## pristine W(110), surface W atom (bonded to H and 10 W, and to O of the adsorbate; 0.1 Å above the adsorbate-free surface's top heavy atom) beside the adsorbed product of the step OH* → O* + H* (earlier: OH is adsorbed alone), adsorption density 0.88 nm⁻²
RPBE ΔSCF on r2SCAN+rVV10 geometries results
remark: its lab check passed, but had no case like this; the product may have lower forms
W 4f7/2 core-level binding energy (CLBE, Fermi-level reference, aligned to one measured peak): 31.52 eV
ΔE_B(W 4f7/2) relative to the substrate line: 0.13 eV